DFT results

rhombohedral ZnCo2Y (R3m) by SOGGA → density of states within about 0.4 eV of the Fermi level 0.989 states/eV per atom, spin polarisation near the Fermi level -32.30 %, largest spin moment on one atom 1.327 μB
HfZrC (P3m1), neutral Hf vacancy, 27-atom cell by rev-vdW-DF2 → density of states within about 0.4 eV of the Fermi level 0.793 states/eV per atom